Computed values

compound, case, method, remark, result
a free-standing (111) film of 10 cation layers cut from polar orthorhombic (Pca21) ZrO2, "polar axis c, bare", r²SCAN+rVV10, not checked against measurements, "vertical distance from cation layer 7 to cation layer 8, counted from the surface with positive bound charge 2.989 Å; vertical distance from cation layer 8 to cation layer 9, counted from the surface with positive bound charge 2.984 Å; vertical distance from cation layer 9 to cation layer 10, counted from the surface with positive bound charge 2.968 Å"
free-standing (100) slab of tetragonal (P42/nmc) Hf0.5Zr0.5O2 with 8 cation layers, "cations ordered in alternating Hf and Zr planes, 5 H2O added to each face of the 37 Å² surface cell, Miller indices for a 3.6 × 3.6 × 5.2 Å cell", r²SCAN+rVV10, not checked against measurements; some molecules are loosely bound and turn easily; sensitive to the arrangement of H, interlayer spacing between cation layers 7 and 8 (numbered from the surface with the higher vacuum level) 1.486 Å
a free-standing (101) film of 8 cation layers cut from polar orthorhombic (Pca21) HfO2, "polar axis c, with 3 H2O taken up on each face and 1 × (H⁺ taken off on the positive face and H⁺ added on the negative face) per 36 Å² cell", r²SCAN+rVV10, not checked against measurements, "vertical distance from cation layer 7 to cation layer 8, counted from the surface with positive bound charge 1.777 Å"
"freestanding (100)-oriented film of rocksalt MgO (Fm-3m, 8 cation layers thick)", "2 by 2 cell, each surface having taken up 2 HCl for every 35 Å²", r²SCAN+rVV10, not checked against measurements; sensitive to the arrangement of H, interlayer spacing between cation layers 7 and 8 (numbered from the surface with the higher vacuum level) 2.147 Å
unsupported (0001) slab of corundum-type α-Al2O3 (space group R-3c) containing 8 cation layers, "indexed with a = 4.8 Å, b = 4.8 Å, c = 13.0 Å, 1 × (3 O → 2 N) per face per 20 Å² cell", r²SCAN+rVV10, not checked against measurements; it may have no barrier to the lower form; only metastable, interlayer spacing between cation layers 7 and 8 (numbered from the surface with the higher vacuum level) 1.621 Å
isolated slab of 10 cation layers cut parallel to the (010) plane of β-Ga2O3 (space group C2/m), "Miller indices referred to a 12.2 × 3.0 × 5.8 Å cell, 3 HCl adsorbed per 69 Å² surface cell on each side", r²SCAN+rVV10, not checked against measurements; sensitive to the arrangement of H, interlayer spacing between cation layers 7 and 8 (numbered from the surface with the higher vacuum level) 1.523 Å; interlayer spacing between cation layers 8 and 9 (numbered from the surface with the higher vacuum level) 1.537 Å; interlayer spacing between cation layers 9 and 10 (numbered from the surface with the higher vacuum level) 1.485 Å